{"compound": "zinc-blende magnesium selenide", "space_group": "F-43m", "method": "DFT (PBE)", "ω_max(Γ) of the simulation cell [cm^-1]": 308.8}
{"compound": "Sn5SiGe6", "space_group": "P31m", "method": "DFT (PBEsol)", "ω_max(Γ) of the simulation cell [cm^-1]": 361.6, "energy of mixing ΔE_mix (reference states: SiGe and SnGe, both in space group P63mc) [meV/atom]": 8.704}
{"compound": "NaLaHfSnO6", "space_group": "I-4", "method": "DFT (PBEsol)", "ω_max(Γ) of the simulation cell [cm^-1]": 794.8}
{"compound": "SbOBr", "system": "sheet", "method": "PET-OMat-S (machine-learned potential)", "ω_max(Γ) of the simulation cell [cm^-1]": 493.9}
{"compound": "germanium(IV) oxide (GeO2)", "space_group": "P1", "method": "r2SCAN+D3(BJ)-ATM", "ω_max(Γ) of the simulation cell [cm^-1]": 1011}
{"compound": "SnGe2O6", "space_group": "C222", "method": "DFT-LDA", "ω_max(Γ) of the simulation cell [cm^-1]": 1031}
{"compound": "Ga2TeS", "system": "sheet", "method": "MACE-MPA-0 (machine-learned potential)", "ω_max(Γ) of the simulation cell [cm^-1]": 271.8}
{"compound": "Al4P3As", "space_group": "Cm", "method": "DFT (PBEsol)", "ω_max(Γ) of the simulation cell [cm^-1]": 430.4}
{"compound": "Li4SO3", "space_group": "P3m1", "method": "MACE-MPA-0 (machine-learned potential)", "ω_max(Γ) of the simulation cell [cm^-1]": 739.8}
{"compound": "Pb2TeSe", "space_group": "P4/mmm", "method": "MACE-MPA-0 (machine-learned potential)", "ω_max(Γ) of the simulation cell [cm^-1]": 82.27}
{"compound": "Cd2SeS", "space_group": "P-4m2", "method": "PET-OMAD-S (machine-learned potential)", "ω_max(Γ) of the simulation cell [cm^-1]": 265.3, "energy of mixing ΔE_mix (reference states: CdSe and CdS, both in space group F-43m) [meV/atom]": 5.268}
{"compound": "K4Br3Cl", "space_group": "Pm-3m", "method": "r2SCAN meta-GGA", "ω_max(Γ) of the simulation cell [cm^-1]": 136.0, "energy of mixing ΔE_mix (reference states: KCl and KBr, both in space group Fm-3m) [meV/atom]": 7.035}
{"compound": "rock-salt lead monoselenide", "method": "SevenNet-0 (machine-learned potential)", "ω_max(Γ) of the simulation cell [cm^-1]": 47.88}
{"compound": "Hf6ZrTiO16", "space_group": "Amm2", "method": "SevenNet-0 (machine-learned potential)", "ω_max(Γ) of the simulation cell [cm^-1]": 724.8, "energy of mixing ΔE_mix (reference states: Hf3TiO8 and Hf3ZrO8, both in space group I-42m) [meV/atom]": 11.56}
{"compound": "rhombohedral K2Sn2O3", "space_group": "R-3m", "method": "MACE-MPA-0+D3(BJ) (machine-learned potential)", "ω_max(Γ) of the simulation cell [cm^-1]": 631.5}
{"compound": "Pb3Sn3S3TeSe2", "space_group": "Cm", "method": "DFT (PBEsol)", "ω_max(Γ) of the simulation cell [cm^-1]": 180.2, "energy of mixing ΔE_mix (reference states: PbSnSSe and PbSnSTe, both in space group R3m) [meV/atom]": 6.762}